{"compound": "ZrMoN2", "space_group": "P31m, #157", "system": "neutral Mo-site vacancy (6-fold site), 36 atoms per supercell, pure elements as reference", "method": "AM05", "remark": "doubtful: it includes the strain energy of another functional's geometry", "formation energy [eV]": 4.2}
{"compound": "Ca3Mg3In8", "space_group": "C2/m", "system": "neutral Mg vacancy (next to 4 In and 4 Mg), 28-atom cell", "method": "HISS", "DOS within ~0.4 eV of EF [states/eV per atom]": 0.292}
{"compound": "Ge2SeTe", "space_group": "P21/m", "system": "sheet, 1 layer", "method": "optPBE-vdW", "IP [eV]": 4.4}
{"compound": "FePt4Zn", "space_group": "P4/mmm, #123", "method": "PBEsol", "DOS within ~0.2 eV of EF [states/eV per atom]": 0.580, "near-EF spin polarization [%]": -14.57, "GH [GPa]": 88.58, "VRH-averaged elastic modulus E [GPa]": 236.6, "second-order elastic constant C11 [GPa]": 429.0, "second-order elastic constant C12 [GPa]": 120.2}
{"compound": "(110) Fe4IrAl5 surface", "space_group": "P4/mmm, #123", "system": "4.1 Å thick", "method": "HISS", "DOS within ~0.2 eV of EF [states/eV per atom]": 0.178, "maximum atom-resolved spin moment [Bohr magnetons]": 3.177}
{"compound": "Cd2SnBr6", "space_group": "C2/m, #12", "system": "neutral Sn-on-Cd antisite, 36 atoms per supercell, pure elements as reference", "method": "PET-OMat-S+D3(BJ) (machine-learned potential)", "formation energy [eV]": 0.2}
{"compound": "(11-20) Pt2NiCu5 surface", "space_group": "R3m, #160", "system": "3.9 Å thick", "method": "r2SCAN", "γ_surf [J/m2]": 1.9}
{"compound": "RbNaPb2As2", "space_group": "P3m1, #156", "system": "Bi-on-Pb substitution (site 2 of 2), 1/8 substitution", "method": "r2SCAN", "unit-cell edge length a [Å]": 4.307, "cell parameter along the c axis [Å]": 12.07, "⟨d⟩ from the doped site to its 3 NNs [Å]": 2.811, "per-atom volume change ΔV/V0 [%]": 0.922}
{"compound": "(100) BeCdSe2 surface", "space_group": "Pna21, #33", "system": "10.1 Å thick", "method": "HISS", "calculated minimum vertical band gap [eV]": 3.312}
{"compound": "Hf5Si3", "space_group": "P63/mcm, #193", "system": "Co-on-Si substitution, 1/12 substitution", "method": "PBEsol", "DOS within ~0.4 eV of EF [states/eV per atom]": 0.596}
{"compound": "HgCoC4N4S4", "space_group": "I-4, #82", "system": "B-on-C substitution, x_B = 12.5%", "method": "AM05+U", "total spin moment ms of the cell [Bohr magnetons]": 7, "maximum atom-resolved spin moment [Bohr magnetons]": 2.898}
{"compound": "Rb2WClBr5", "space_group": "I4mm, #107", "method": "r2SCAN", "unit-cell edge length a [Å]": 7.435, "cell parameter along the c axis [Å]": 10.30, "density [g/cc]": 4.606, "average nearest-neighbour interatomic distance [Å]": 2.750, "average nearest-neighbor distance for bromine atoms [Å]": 2.532}
{"compound": "In7P5Sb2", "space_group": "P1, #1", "system": "neutral P-site vacancy (site 4 of 5), 28-atom supercell", "method": "PBEsol", "calculated ε(lowest unoccupied) − ε(highest occupied) [eV]": 0.000}
{"compound": "Ta2CrRu3", "space_group": "R-3m, #166", "method": "SevenNet-l3i5 (machine-learned potential)", "bulk modulus K [GPa]": 221}
{"compound": "Ba2Pt5Au5", "space_group": "Pmmm", "method": "r2SCAN", "E_f [eV atom⁻¹]": -0.6}
{"compound": "ordered Hg0.25Zn0.75Te", "space_group": "Pmm2, #25", "system": "neutral interstitial Te, 32 atoms per supercell, pure elements as reference", "method": "r2SCAN", "formation energy [eV]": 2.4}
{"compound": "RuCo7Si8", "space_group": "R3", "method": "AM05", "DOS within ~0.4 eV of EF [states/eV per atom]": 0.552}
{"compound": "CaLa2Ni4Ga2", "space_group": "C2/m", "system": "(001) surface, 8.0 Å film", "method": "r2SCAN", "work function φ [eV]": 2.5}
{"compound": "InGa3P3As", "space_group": "Pm, #6", "system": "neutral P-on-In antisite, 32-atom supercell", "method": "r2SCAN", "mean outward NN displacement Δr around the defect [Å]": -0.088, "largest displacement of a host atom [Å]": 0.255}
{"compound": "ordered W0.4Mo0.6Se2", "system": "nanosheet", "method": "HISS", "calculated width of the largest electronic gap close to EF [eV]": 2.003, "calculated ε(lowest unoccupied) − ε(highest occupied) [eV]": 2.003}
{"compound": "(100) NaLiSeO4 surface", "space_group": "I-4, #82", "system": "13.2 Å thick", "method": "PBEsol", "calculated minimum vertical band gap [eV]": 3.723}
{"compound": "Hf2Ta3V2C7", "space_group": "R3m, #160", "method": "HSE12s", "DOS within ~0.4 eV of EF [states/eV per atom]": 0.257}
{"compound": "CoSi4", "space_group": "I4/mmm, #139", "system": "Zn-on-Co substitution, 1/5 substitution", "method": "PBEsol", "DOS within ~0.4 eV of EF [states/eV per atom]": 0.357}
{"compound": "(010) Ta10Nb3 surface", "space_group": "P-1, #2", "system": "10.8 Å thick", "method": "HSE06", "DOS within ~0.2 eV of EF [states/eV per atom]": 0.957}